First-principles data

At the HSE06 ΔSCF on r2SCAN geometries level, an O atom (of a hydroxyl; neighbours In at 2.24 Å (which has 5 O), In at 2.33 Å (6 O), In at 2.37 Å (6 O), Zn at 2.49 Å (5 O); H at 0.972 Å; 0.97 Å from the defect) at interstitial H (charge +1; as a hydroxyl; nearest metals Zn at 2.5 Å, In at 2.7 Å, Zn at 2.7 Å, In at 2.8 Å and Zn at 2.8 Å) in a-In–Ga–Zn–O with cation ratio In:Ga:Zn = 3:1:1 (remark: a learned potential made the glass; without the cell's charged background, about 0.2 eV higher per unit of positive charge) shows a core-level O 1s binding-energy shift (relative to its element's mean in the defect-free film) of 1.13 eV.
At the r2SCAN ΔSCF level, an O atom (bonded to 2 Hf at 2.00 to 2.03 Å and 1 Ti at 2.00 Å; 2.8 Å from the defect's centre; 2.0 Å into the amorphous HfO2 from the electrode's outer plane) at an O vacancy (1.8 Å into the amorphous HfO2 from the electrode's outer plane) in a stack of amorphous HfO2 between Ti3AlC(001) electrodes (remark: atoms' shifts narrowly missed their lab check; one small model of the interface; the stack's own moments are left out; the shift's zero is unsure by a few tenths of an eV) shows a core-level O 1s binding-energy shift (relative to the mean line 3 to 5.5 Å from the metal in the amorphous HfO2 without the defect) of -0.58 eV.
According to r2SCAN ΔSCF on r2SCAN+rVV10 geometries, an O atom (in a molecule with no bond to the surface; bonded to C; accepting an H bond from O) of intact adsorbed CF3COOH on amorphous SiO2 with a surface OH density of 4.1 nm⁻² (coverage 0.69 per nm²) (remark: not checked against measurements; one small patch, and a learned potential made the glass; the surface is metastable, as it has a lower form) has a core-level O 1s binding-energy shift (relative to O bonded to C in gaseous CF3COOH) of -0.69 eV, an initial-state part of the O 1s shift (relative to O bonded to C in gaseous CF3COOH) of 0.32 eV and a final-state (screening) part of the O 1s shift (relative to O bonded to C in gaseous CF3COOH) of -1.01 eV.
According to LAK ΔSCF on r2SCAN geometries, an O atom (of a hydroxyl; neighbours Ga at 1.85 Å (which has 4 O), Ga at 2.10 Å (5 O); H at 0.978 Å; 0.98 Å from the defect) at interstitial H (charge -1; as a hydroxyl; nearest metals Ga at 2.4 Å, Ga at 2.6 Å, Ga at 2.7 Å, Ga at 2.8 Å and Ga at 2.9 Å) in Ga2O3 in the amorphous state (remark: a learned potential made the glass; metals trap two of the electrons, and in HSE06 such forms are almost never as stable as charge +1; includes a lasting rearrangement of the glass; without the cell's charged background, about 0.2 eV higher per unit of positive charge) has a core-level O 1s binding-energy shift (relative to its element's mean in the defect-free film) of 0.68 eV.
At the r2SCAN ΔSCF on r2SCAN+rVV10 geometries level, an O atom (in CO; bonded to C; one of 2 alike) of reacted Cr(CO)6 (split into C4CrO4 (on Ir) and 2 × CO (on Ir)) on pristine iridium (111) substrate (coverage 0.98 per nm²) (remark: not checked against measurements; other products may be lower) shows a core-level O 1s binding-energy shift (relative to O bonded to C in gaseous Cr(CO)6, after adding the adsorbate-free surface's work function) of -2.29 eV, an initial-state part of the O 1s shift (relative to O bonded to C in gaseous Cr(CO)6, after adding the adsorbate-free surface's work function) of -0.07 eV and a final-state (screening) part of the O 1s shift (relative to O bonded to C in gaseous Cr(CO)6, after adding the adsorbate-free surface's work function) of -2.22 eV.
According to PBEsol ΔSCF on HSE06 geometries, an O atom (bonded to 3 In at 2.07 to 2.18 Å; 2.2 Å from the defect's centre; 4.3 Å into the amorphous InGaZnO4 from the interface) at an O vacancy (charge +2; 5.2 Å into the amorphous InGaZnO4 from the interface) in a stack of a-HfO2-coated a-InGaZnO4 (remark: atoms' shifts narrowly missed their lab check; one small model of the interface; includes a wider rearrangement of the stack; atoms move off their sites) has a core-level O 1s binding-energy shift (relative to the mean line inside the amorphous InGaZnO4 without the defect) of -0.26 eV, an initial-state part of the O 1s shift (relative to the mean line inside the amorphous InGaZnO4 without the defect) of 0.09 eV and a final-state (screening) part of the O 1s shift (relative to the mean line inside the amorphous InGaZnO4 without the defect) of -0.35 eV.
At the LAK ΔSCF on r2SCAN geometries level, an O atom (neighbours Ga at 1.85 Å (which has 4 O), Zn at 2.00 Å (4 O), Zn at 2.03 Å (3 O), In at 2.32 Å (5 O); 2.37 Å from the defect) at an O vacancy holding one H (charge -1; as H on metal; the missing O was bonded to 2 Ga and 2 Zn; nearest metals Ga at 1.8 Å, Ga at 2.2 Å, Zn at 2.4 Å, Zn at 2.6 Å and Zn at 2.9 Å) in a-In–Ga–Zn–O with cation ratio In:Ga:Zn = 1:3:6 (remark: not checked against measurements; a learned potential made the glass; metals trap two of the electrons, and in HSE06 such forms are almost never as stable as charge +1; without the cell's charged background, about 0.2 eV higher per unit of positive charge) shows a core-level O 1s binding-energy shift (relative to its element's mean in the defect-free film) of -0.07 eV.
According to r2SCAN ΔSCF, an O atom (neighbours Ga at 1.82 Å (which has 4 O), Zn at 2.04 Å (5 O), In at 2.10 Å (5 O)) in InGaZnO4 in the amorphous state (defect-free, quenched sample 5) (remark: not checked against measurements; a learned potential made the glass) has a core-level O 1s binding-energy shift (relative to its element's mean in the defect-free film) of -0.19 eV.
At the r2SCAN ΔSCF level, an O atom (bonded to 2 Al at 1.75 to 1.83 Å and 1 Mo at 2.17 Å; bonded to the added Mo; 3.7 Å into the amorphous Al2O3 from the electrode's outer plane) at Mo on Al's site (1.9 Å into the amorphous Al2O3 from the electrode's outer plane) in a stack of amorphous Al2O3 sandwiched between Mo(110) electrodes with 6.2 additional O atoms/nm² (remark: atoms' shifts narrowly missed their lab check; one small model of the interface; the stack has a lower, rebuilt form; includes a wider rearrangement of the stack; the shift's zero is unsure by a few tenths of an eV) shows a core-level O 1s binding-energy shift (relative to the mean line 3 to 5.5 Å from the metal in the amorphous Al2O3 without the defect) of -1.30 eV.
According to HSE06 ΔSCF on r2SCAN geometries, a Hf vacancy defect in hafnium zirconium oxide HfZrO4 (Pc, monoclinic) (polar orthorhombic phase, Hf and Zr in alternate (001) planes, charge -2, atom: O with 1 O at 1.48 Å, 1 Hf at 2.13 Å and 2 Zr at 2.27 to 2.76 Å, 2.1 Å from the defect) (remark: such values missed their lab check) has a core-level O 1s binding-energy shift (relative to the same site in the perfect crystal) of 1.81 eV and a core-level O 1s binding-energy shift (relative to the mean over O's sites in the perfect crystal) of 1.57 eV.
At the r2SCAN ΔSCF level, an O atom (of a hydroxyl; neighbours In at 2.17 Å (which has 6 O), In at 2.17 Å (5 O), In at 2.18 Å (5 O); H at 1.048 Å; 1.05 Å from the defect) at interstitial H (charge -1; as a hydroxyl; nearest metals In at 2.7 Å, In at 2.8 Å, In at 2.8 Å, In at 2.8 Å and In at 2.9 Å) in amorphous ternary oxide containing indium and zinc in a mole ratio of 5 to 1 (remark: a learned potential made the glass; metals trap two of the electrons, and in HSE06 such forms are almost never as stable as charge +1; includes a lasting rearrangement of the glass; without the cell's charged background, about 0.2 eV higher per unit of positive charge) shows a core-level O 1s binding-energy shift (relative to its element's mean in the defect-free film) of 0.78 eV.
According to r2SCAN ΔSCF, an O atom (bonded to 4 Hf at 2.13 to 2.46 Å and 1 Ti at 2.30 Å; 2.2 Å into the monoclinic HfO2(010) from the electrode's outer plane) in a stack of MIM structure with a monoclinic HfO2(010) dielectric and TiN(001) electrodes (remark: atoms' shifts narrowly missed their lab check; one small model of the interface; the stack has a lower, rebuilt form; the shift's zero is unsure by a few tenths of an eV) has a core-level O 1s binding-energy shift (relative to the mean line 3 to 5.5 Å from the metal in the monoclinic HfO2(010)) of 0.58 eV.
According to r2SCAN ΔSCF, an O atom (of a hydroxyl; neighbours Ga at 1.99 Å (which has 4 O), In at 2.24 Å (6 O), In at 2.25 Å (6 O); H at 0.988 Å; 0.99 Å from the defect) at interstitial H (charge +1; as a hydroxyl; nearest metals In at 2.6 Å, Ga at 2.6 Å, In at 2.7 Å, Ga at 2.7 Å and Ga at 3.0 Å) in a-In–Ga–Zn–O with cation ratio In:Ga:Zn = 2:2:1 (remark: a learned potential made the glass; without the cell's charged background, about 0.2 eV higher per unit of positive charge) has a core-level O 1s binding-energy shift (relative to its element's mean in the defect-free film) of 2.24 eV.
At the r2SCAN ΔSCF on r2SCAN+rVV10 geometries level, an O atom (in CO; bonded to C, and to 2 Mo of the surface) of the adsorbed product of the step CoCp(CO)2 → Co(C5H5)(CO)* + CO* on pristine molybdenum (110) substrate (coverage 0.89 per nm²) (remark: not checked against measurements; the product may have lower forms) shows a core-level O 1s binding-energy shift (relative to O bonded to C in gaseous CoCp(CO)2, after adding the adsorbate-free surface's work function) of -2.73 eV, an initial-state part of the O 1s shift (relative to O bonded to C in gaseous CoCp(CO)2, after adding the adsorbate-free surface's work function) of 0.57 eV and a final-state (screening) part of the O 1s shift (relative to O bonded to C in gaseous CoCp(CO)2, after adding the adsorbate-free surface's work function) of -3.30 eV.
At the HSE06 ΔSCF on r2SCAN geometries level, an O atom (neighbours Ga at 1.88 Å (which has 3 O), Ga at 1.96 Å (4 O), In at 2.24 Å (6 O), In at 2.43 Å (6 O); 2.19 Å from the defect) at an O vacancy holding one H (charge +1; as H on metal; the missing O was bonded to 2 Ga and 1 Zn; nearest metals Ga at 1.7 Å, Zn at 1.9 Å, Ga at 2.1 Å, Ga at 2.9 Å and In at 3.5 Å) in a-In–Ga–Zn–O with cation ratio In:Ga:Zn = 1:3:2 (remark: not checked against measurements; a learned potential made the glass; without the cell's charged background, about 0.2 eV higher per unit of positive charge) shows a core-level O 1s binding-energy shift (relative to its element's mean in the defect-free film) of 0.60 eV.
At the HSE06 ΔSCF level, an O atom (bonded to 2 Hf at 1.88 to 1.98 Å with an angle of 136°; 4.0 Å into the amorphous HfO2 from the SiO2/HfO2 interface nearest the channel's upper face) in a stack of Al-doped HfO2/SiO2 gate stack on Si(001) (remark: atoms' shifts narrowly missed their lab check; one small model of the interface; includes this model's interface dipole) shows a core-level O 1s binding-energy shift (relative to the mean line inside the amorphous SiO2 on the channel's upper face) of -1.40 eV.
At the HSE06 ΔSCF on r2SCAN+rVV10 geometries level, an O atom (in C5MoO5; bonded to C, and to Si of the surface) of reacted Mo(CO)6 (split into C5MoO5 (on Si) and CO (on Si)) on bare Si(100) slab with p(2×2) dimer buckling (coverage 0.85 per nm²) (remark: not checked against measurements; other products may be lower) shows a core-level O 1s binding-energy shift (relative to O bonded to C in gaseous hexacarbonylmolybdenum) of -1.20 eV.
At the r2SCAN ΔSCF level, a hydroxyl's O at interstitial H (charge -1; with two electrons trapped on metals) in amorphous ternary oxide containing indium and gallium in a mole ratio of 1 to 2 (remark: a learned potential made the glass; without the cell's charged background, about 0.2 eV higher per unit of positive charge; some sites may ionize in a larger cell; most sites include a lasting rearrangement of the glass; most sites are probably less stable than at charge +1) shows a core-level O 1s binding-energy shift (relative to its element's mean in the defect-free film, mean over 8 sites) of 0.77 eV, a core-level O 1s binding-energy shift (relative to its element's mean in the defect-free film, lowest of 8 sites) of 0.17 eV and a core-level O 1s binding-energy shift (relative to its element's mean in the defect-free film, highest of 8 sites) of 1.68 eV.
According to LAK ΔSCF on r2SCAN geometries, an O atom (neighbours Zn at 2.06 Å (which has 3 O), Zn at 2.08 Å (4 O), Zn at 2.09 Å (5 O), In at 2.14 Å (5 O); 2.6 Å from the defect) at an O vacancy holding one H (charge +1; as H on metal; the missing O was bonded to 1 In and 3 Zn; nearest metals Zn at 2.0 Å, Zn at 2.0 Å, In at 2.4 Å, Zn at 2.4 Å and Zn at 3.2 Å) in amorphous ternary oxide containing indium and zinc in a mole ratio of 1 to 3 (remark: not checked against measurements; a learned potential made the glass; without the cell's charged background, about 0.2 eV higher per unit of positive charge) has a core-level O 1s binding-energy shift (relative to its element's mean in the defect-free film) of -0.44 eV.
According to PBEsol ΔSCF on r2SCAN+rVV10 geometries, an O atom (in a molecule with no bond to the surface; bonded to C; accepting an H bond from N) of intact adsorbed acetic acid on β-Si3N4(0001) surface with 6.0 NH2 and 6.0 NH groups per nm² (coverage 0.67 per nm²) (remark: not checked against measurements) has a core-level O 1s binding-energy shift (relative to O bonded to C in gaseous AcOH) of -2.38 eV.
According to r2SCAN ΔSCF, an O atom (neighbours Ga at 1.80 Å (which has 4 O), Zn at 2.04 Å (5 O), In at 2.07 Å (6 O); 2.8 Å from the defect) at interstitial H (charge -1; as H on metal; nearest metals Zn at 1.7 Å, In at 1.8 Å, In at 2.4 Å, In at 3.1 Å and Zn at 3.6 Å) in a-In–Ga–Zn–O with cation ratio In:Ga:Zn = 2:1:2 (remark: not checked against measurements; a learned potential made the glass; usually not the lowest form at this charge; without the cell's charged background, about 0.2 eV higher per unit of positive charge) has a core-level O 1s binding-energy shift (relative to its element's mean in the defect-free film) of -0.84 eV.
According to r2SCAN ΔSCF on HSE06 geometries, an O atom (bonded to 2 Si at 1.61 to 1.62 Å with an angle of 153°; 2.5 Å from the defect's centre; 4.9 Å into the amorphous SiO2 from the interface) at an O vacancy (charge 0; 5.5 Å into the amorphous SiO2 from the interface) in a stack of SiO2/Si0.75Ge0.25(110) system with the in-plane lattice parameter fixed to that of Si (remark: atoms' shifts narrowly missed their lab check; one small model of the interface) has a core-level O 1s binding-energy shift (relative to the same atom without the defect) of -0.12 eV.
At the LAK ΔSCF on r2SCAN geometries level, an O atom (neighbours Ga at 1.85 Å (which has 5 O), In at 2.05 Å (5 O), In at 2.05 Å (4 O)) in a-In–Ga–Zn–O with cation ratio In:Ga:Zn = 4:1:1 (defect-free, quenched sample 2) (remark: not checked against measurements; a learned potential made the glass) shows a core-level O 1s binding-energy shift (relative to its element's mean in the defect-free film) of 0.32 eV.
At the HSE06 ΔSCF on r2SCAN geometries level, a substitutional Ge impurity at the Mg site in periclase (MgO) (charge +2, atom: O with 1 Ge at 1.94 Å and 5 Mg at 2.14 to 2.33 Å, 1.9 Å from the defect) (remark: such values missed their lab check) shows a core-level O 1s binding-energy shift (relative to the perfect crystal) of 1.56 eV.
According to r2SCAN ΔSCF on HSE06 geometries, an O atom (bonded to 1 H at 0.98 Å, 1 Zn at 2.13 Å and 2 In at 2.20 to 2.32 Å; bonded to the added H; 7.3 Å into the amorphous In3GaZn2O8 from the interface) at an O vacancy with added 2 H (charge +4; 5.7 Å into the amorphous In3GaZn2O8 from the interface) in a stack of a-Al2O3-coated a-In3GaZn2O8 (remark: atoms' shifts narrowly missed their lab check; one small model of the interface; includes a wider rearrangement of the stack; the passivant doesn't stay bonded at the defect; the defect has rebonded away from its first site) has a core-level O 1s binding-energy shift (relative to the mean line inside the amorphous In3GaZn2O8 without the defect) of 2.06 eV.
According to HSE06 ΔSCF on r2SCAN geometries, an O vacancy defect in c-In2O3 (charge +2, atom: O with 4 In at 2.06 to 2.43 Å, 2.8 Å from the defect) (remark: such values missed their lab check) has a core-level O 1s binding-energy shift (relative to the perfect crystal) of 0.88 eV.
According to PBEsol ΔSCF on HSE06 geometries, an O atom (bonded to 1 Si at 1.66 Å and 1 Al at 1.71 Å with an angle of 145°; 1.2 Å into the amorphous Al2SiO5 from the interface at the N face (000-1) of GaN) in a stack of Al2SiO5 film on the GaN(0001) substrate (remark: atoms' shifts narrowly missed their lab check; one small model of the interface) has a core-level O 1s binding-energy shift (relative to the mean line inside the amorphous Al2SiO5) of -0.80 eV, an initial-state part of the O 1s shift (relative to the mean line inside the amorphous Al2SiO5) of -0.36 eV and a final-state (screening) part of the O 1s shift (relative to the mean line inside the amorphous Al2SiO5) of -0.44 eV.
At the HSE06 ΔSCF level, an O atom (bonded to 2 Si at 1.64 Å with an angle of 134°; 2.7 Å from the defect's centre; 0.2 Å into the amorphous SiO2 from the interface) at a regular Si-Si bond with added H (charge +1; 1.2 Å into the Si from the interface) in a stack of nitrided SiO2 film on the Si(001) substrate (remark: atoms' shifts narrowly missed their lab check; one small model of the interface) shows a core-level O 1s binding-energy shift (relative to the same atom without the defect) of 0.79 eV.
According to HSE06 ΔSCF on HSE06+D3(BJ) geometries, an O atom (bonded to 1 H at 0.96 Å and 1 Si at 1.61 Å with an angle of 120°; 3.3 Å into the amorphous SiO2 from the interface) in a stack of a-SiO2 on monolayer MoS2 (remark: atoms' shifts narrowly missed their lab check; one small model of the interface) has a core-level O 1s binding-energy shift (relative to the mean line inside the amorphous SiO2) of 0.53 eV.
At the PBEsol ΔSCF on r2SCAN geometries level, interstitial O adjacent to a substitutional Cl impurity at the O site in sapphire (Al2O3) (charge -1, atom: O with 4 Al at 1.86 to 1.92 Å and 3 O at 2.13 to 2.26 Å, part of the defect) (remark: such values missed their lab check) shows a core-level O 1s binding-energy shift (relative to the perfect crystal) of -1.70 eV.
At the HSE06 ΔSCF level, an O atom (bonded to 3 Al at 1.84 to 1.90 Å; 4.2 Å from the defect's centre; 5.3 Å into the amorphous Al2O3 from the interface at the N face (000-1) of GaN) at an O vacancy (charge +2; 4.8 Å into the amorphous Al2O3 from the interface at the Ga face (0001) of GaN) in a stack of Al2O3 film on the GaN(0001) substrate (remark: atoms' shifts narrowly missed their lab check; one small model of the interface; the glass has partly ordered; includes a wider rearrangement of the stack) shows a core-level O 1s binding-energy shift (relative to the same atom without the defect) of 1.11 eV.
According to r2SCAN ΔSCF, an O atom (neighbours Ga at 1.91 Å (which has 4 O), Zn at 2.00 Å (3 O), In at 2.13 Å (5 O); 2.35 Å from the defect) at an O vacancy holding one H (charge -1; as H on metal; the missing O was bonded to 1 In, 1 Ga and 2 Zn; nearest metals Zn at 1.6 Å, In at 2.0 Å, In at 2.2 Å, Zn at 2.3 Å and Ga at 3.0 Å) in a-In–Ga–Zn–O with cation ratio In:Ga:Zn = 4:2:3 (remark: not checked against measurements; a learned potential made the glass; it may ionize in a larger cell; metals trap two of the electrons, and in HSE06 such forms are almost never as stable as charge +1; without the cell's charged background, about 0.2 eV higher per unit of positive charge) has a core-level O 1s binding-energy shift (relative to its element's mean in the defect-free film) of -0.37 eV.